DFT-HSE06 gives Zr₂N₂O(100) surface (I4/mmm) (8.0 Å slab) a surface energy of 1.1 J/m².
DFT-HSE06 predicts that the (010) surface of Au5Ag (Cmmm) (12.4 Å film) (remark: doubtful: it includes the strain energy of another functional's geometry) has a surface energy of 0.9 J/m².